CoTe (cobalt telluride) in P4/nmm, no. 129 by r2SCAN+rVV10 -> atomic volume 22 Å³/atom
KSc2NbS4 (potassium scandium niobium sulfide) in P2/c, no. 13 by r²SCAN -> atomic volume 20 Å³/atom